DFT (LDA) run on ZrSnSSe3 in P3m1, at 2 GPa finished: lowest optical phonon at the zone centre (negative if imaginary) = 30.90 cm⁻¹
DFT (r2SCAN) run on A-Gd2O3 finished: lowest optical phonon at the zone centre (negative if imaginary) = 103.7 cm⁻¹